DFT results

compound, method, d(Ta-C) for the reacting bond of reactant 1 [Å], MBO(Ta–C) for the reacting bond in the first reactant, Ta Hirshfeld charge (first reactant) [e], d(H–I) of the reacting bond in the second reactant [Å], Mayer bond order of the reacting H-I bond in the second reactant
protolytic elimination of CH₄ from Ta(CH₃)₂Cl₂I + HI to form Ta(CH₃)Cl₂I₂ in the gas phase, ωB97X-D3(BJ), 2.14, 1.12, 0.59, 1.61, 0.99